DFT results

## Ca4 S1 Sb2 in I-42d, (001) in-plane biaxial strain of +1%
TASK results
theoretical bandgap energy: 2.3 eV

## PbCd6S3Se4 in R3m
HSE results
theoretical Eg^dir: 1.034 eV

## Pt2 Tl3 in P-3m1
AM05 results
DOS within ~0.2 eV of EF: 0.215 states/eV per atom
shear modulus (VRH average): 26.04 GPa
VRH Young's modulus: 71.69 GPa
C11: 116.0 GPa
C12: 81.21 GPa
C13: 77.04 GPa

## NaCl-type zirconium monosulfide
RPA@r²SCAN results
remark: doubtful: it includes the strain energy of another functional's geometry
E_form: -1.6 eV/atom

## Al1 Pt2 Ti1 in Fm-3m
r²SCAN results
E_form: -1.0 eV/atom

## O6 Sr2 Ta1 Zr1 in Fm-3m
GGA-PBEsol results
remark: without LO-TO splitting
top zone-centre optical mode: 822 1/cm

## Al1 As1 In4 P4 in R3m, (11-20) in-plane biaxial strain of -2%
r²SCAN results
theoretical Eg^dir: 1.032 eV

## MgWCo4Ga2 in P4/mmm
PBEsol+DMFT results
theoretical bandgap energy: 0.0 eV